Computed values

| Compound | Space group | Functional | Result |
|---|---|---|---|
| trigonal WSiGe | #153 | r²SCAN | shear modulus (Hill average) 134.9 GPa; Young's modulus (Hill average) 333.7 GPa; energy of mixing from WSi2 and WGe2 in the P6222 structure 34.78 meV/atom; Poisson's ratio (Hill average) 0.237; longitudinal speed of sound in a polycrystal 5.938 km/s; transverse speed of sound in a polycrystal 3.486 km/s |
| rhombohedral PdRhSe3 | #148 | PET-OMAD-S (machine-learned potential) | shear modulus (Hill average) 32.01 GPa; Young's modulus (Hill average) 87.83 GPa; elastic constant C11 172.3 GPa; elastic constant C12 102.5 GPa; elastic constant C13 99.85 GPa; elastic constant C33 115.2 GPa |
| orthorhombic Sc4BiTe3 | #65 | PET-MAD-S 1.6 (machine-learned potential) | shear modulus (Hill average) 31.73 GPa; Young's modulus (Hill average) 81.34 GPa; Poisson's ratio (Hill average) 0.282; longitudinal speed of sound in a polycrystal 4.108 km/s; transverse speed of sound in a polycrystal 2.265 km/s; elastic Debye temperature 254.0 K |
| InGaS2 | C2/c | PBEsol | shear modulus (Hill average) 11.46 GPa; Young's modulus (Hill average) 29.65 GPa; highest zone-centre vibration of the computed cell 387.3 cm⁻¹; longitudinal speed of sound in a polycrystal 2.964 km/s |
| orthorhombic Ta3Mn3Co3AlGa2 | #44 | r²SCAN | shear modulus (Hill average) 136.9 GPa; Young's modulus (Hill average) 343.1 GPa; energy of mixing from TaMnCoGa and TaMnCoAl in the F-43m structure -0.972 meV/atom; Poisson's ratio (Hill average) 0.253; longitudinal speed of sound in a polycrystal 6.036 km/s; transverse speed of sound in a polycrystal 3.473 km/s |
| La4In3GaO12 | P-1 | SevenNet-l3i5 (machine-learned potential) | shear modulus (Hill average) 56.36 GPa; Young's modulus (Hill average) 149.6 GPa; highest zone-centre vibration of the computed cell 591.8 cm⁻¹; energy of mixing from LaInO3 and LaGaO3 in the Pnma structure 13.63 meV/atom; Poisson's ratio (Hill average) 0.327; longitudinal speed of sound in a polycrystal 5.632 km/s |
| Ta5Nb4Ru | P4/mmm | PET-MAD-S 1.6 (machine-learned potential) | shear modulus (Hill average) 46.60 GPa; Young's modulus (Hill average) 125.8 GPa; elastic constant C11 207.7 GPa; elastic constant C12 120.4 GPa; elastic constant C13 102.1 GPa; elastic constant C33 198.9 GPa |
| monoclinic Ca4Zn2N2BiSb | #6 | MACE-MPA-0 (machine-learned potential) | shear modulus (Hill average) 18.85 GPa; Young's modulus (Hill average) 50.20 GPa; highest zone-centre vibration of the computed cell 555.2 cm⁻¹; energy of mixing from Ca2ZnNBi and Ca2ZnNSb in the P21/m structure 2.510 meV/atom; Poisson's ratio (Hill average) 0.332; longitudinal speed of sound in a polycrystal 3.944 km/s |
| monoclinic BaCaWO3F4 | #9 | PET-OMAD-S (machine-learned potential) | shear modulus (Hill average) 22.14 GPa; Young's modulus (Hill average) 57.84 GPa; highest zone-centre vibration of the computed cell 931.0 cm⁻¹; Poisson's ratio (Hill average) 0.306; longitudinal speed of sound in a polycrystal 3.792 km/s; transverse speed of sound in a polycrystal 2.005 km/s |
| VNi6Si | P4/mmm | HSE06 | shear modulus (Hill average) 105.2 GPa; Young's modulus (Hill average) 274.6 GPa; elastic constant C11 336.1 GPa; elastic constant C12 179.1 GPa; elastic constant C13 191.1 GPa; elastic constant C33 324.8 GPa |
| orthorhombic Ca2AuGa | #38 | PET-OMAD-S (machine-learned potential) | shear modulus (Hill average) 16.17 GPa; Young's modulus (Hill average) 42.98 GPa; Poisson's ratio (Hill average) 0.329; longitudinal speed of sound in a polycrystal 3.323 km/s; transverse speed of sound in a polycrystal 1.677 km/s; elastic Debye temperature 191.3 K |
| orthorhombic Ta4Nb2Mo | #65 | PET-MAD-S 1.6 (machine-learned potential) | shear modulus (Hill average) 68.85 GPa; Young's modulus (Hill average) 182.4 GPa; highest zone-centre vibration of the computed cell 323.4 cm⁻¹; energy of mixing from Ta4Nb3 and Ta4Mo3 in the P6/mmm structure -4.068 meV/atom; Poisson's ratio (Hill average) 0.325; longitudinal speed of sound in a polycrystal 4.472 km/s |
| monoclinic CuAgAl12 | #12 | PET-OMAD-S (machine-learned potential) | shear modulus (Hill average) 37.02 GPa; Young's modulus (Hill average) 96.83 GPa; highest zone-centre vibration of the computed cell 325.8 cm⁻¹; energy of mixing from AgAl6 and CuAl6 in the R-3m structure 4.036 meV/atom; Poisson's ratio (Hill average) 0.308; longitudinal speed of sound in a polycrystal 5.983 km/s |
| cubic SnCoGe | #216 | MACE-MPA-0 (machine-learned potential) | shear modulus (Hill average) 34.52 GPa; Young's modulus (Hill average) 92.60 GPa; elastic constant C11 152.1 GPa; elastic constant C12 69.88 GPa; elastic constant C44 30.72 GPa; Poisson's ratio (Hill average) 0.341 |
| tetragonal LaScVAsO8 | #119 | PET-MAD-S 1.6 (machine-learned potential) | shear modulus (Hill average) 47.73 GPa; Young's modulus (Hill average) 126.9 GPa; elastic constant C11 213.8 GPa; elastic constant C12 47.57 GPa; elastic constant C13 82.72 GPa; elastic constant C33 290.5 GPa |
| trigonal MgCdZn2S4 | #156 | PET-OMat-S+D3(BJ) (machine-learned potential) | shear modulus (Hill average) 23.25 GPa; Young's modulus (Hill average) 62.41 GPa; elastic constant C11 96.55 GPa; elastic constant C12 51.95 GPa; elastic constant C13 44.69 GPa; elastic constant C33 118.0 GPa |